DFT results

compound; symmetry; system; theory; result
tetragonal Ga2PdSc3; P4/mmm, No. 123; -; PBEsol+DMFT; "largest lasting magnetic moment of any d shell in the paramagnetic regime 0.024 μ_B; largest instantaneous d-electron local moment 0.772 μ_B; quasiparticle mass enhancement 1.004"
rhombohedral GaMn2B6; R-3m, No. 166; constrained to the Al2GaB6 lattice; PBEsol+DMFT; "largest lasting magnetic moment of any d shell in the paramagnetic regime 2.772 μ_B; largest instantaneous d-electron local moment 3.177 μ_B"
tetragonal Ru3GeSi2; P4/mmm, No. 123; -; PBEsol+DMFT; "largest lasting magnetic moment of any d shell in the paramagnetic regime 0.050 μ_B; largest instantaneous d-electron local moment 1.419 μ_B; quasiparticle mass enhancement 1.068"
HfV2N; P4/nmm; on the lattice of HfTa2N; PBEsol+DMFT; "largest lasting magnetic moment of any d shell in the paramagnetic regime 1.347 μ_B; largest instantaneous d-electron local moment 2.329 μ_B; quasiparticle mass enhancement 2.220"
tetragonal NiScC2; P4/nmm, No. 129; -; PBEsol+DMFT; "largest lasting magnetic moment of any d shell in the paramagnetic regime 0.068 μ_B; largest instantaneous d-electron local moment 1.037 μ_B; quasiparticle mass enhancement 1.175"
orthorhombic Ir5V; Cmmm, No. 65; -; PBEsol+DMFT; "largest lasting magnetic moment of any d shell in the paramagnetic regime 0.093 μ_B; largest instantaneous d-electron local moment 1.801 μ_B; quasiparticle mass enhancement 1.035"
monoclinic Fe5Ni; P2/m, No. 10; -; PBEsol+DMFT; "largest lasting magnetic moment of any d shell in the paramagnetic regime 1.878 μ_B; largest instantaneous d-electron local moment 2.422 μ_B"
A15 PtTi3; -; at 4.5 GPa; PBEsol+DMFT; "largest lasting magnetic moment of any d shell in the paramagnetic regime 0.185 μ_B; largest instantaneous d-electron local moment 1.641 μ_B; quasiparticle mass enhancement 1.200"
TaRhAl; Imma; -; PBEsol+DMFT; "largest lasting magnetic moment of any d shell in the paramagnetic regime 0.069 μ_B; largest instantaneous d-electron local moment 1.201 μ_B; quasiparticle mass enhancement 1.028"
rhombohedral AuNb2C; R-3m, No. 166; -; PBEsol+DMFT; "largest lasting magnetic moment of any d shell in the paramagnetic regime 0.060 μ_B; largest instantaneous d-electron local moment 1.695 μ_B; quasiparticle mass enhancement 1.075"
cubic Pt2Nb; Fd-3m, No. 227; constrained to the NbCo2 lattice; PBEsol+DMFT; "largest lasting magnetic moment of any d shell in the paramagnetic regime 0.132 μ_B; largest instantaneous d-electron local moment 1.733 μ_B; quasiparticle mass enhancement 1.079"
Heusler AlCu2Ti; -; -; PBEsol+DMFT; "largest lasting magnetic moment of any d shell in the paramagnetic regime 0.139 μ_B; largest instantaneous d-electron local moment 1.659 μ_B; quasiparticle mass enhancement 1.145"